Simulation summary

| formula | space group | case | theory | remark | highest Γ-point phonon frequency [1/cm] |
|---|---|---|---|---|---|
| AlBAs2 | P-4m2 | P = 4 GPa | PBEsol | without LO-TO splitting | 628 |